crystal & system & theory & effective coordination of W atoms & mean bond length around W [Å] & effective coordination of O atoms & mean bond length around O [Å] \\
\hline
Hf$_{0.5}$Zr$_{0.5}$O$_2$ + 6.25 at.% Mg + 6.25 at.% W (cation basis), orthorhombic Pbca, antipolar & stress-free, one quasi-random Hf14Zr14Mg2W2O64 cell & r2SCAN+rVV10 & 6.6 & 1.980 & 3.3 & 2.119 \\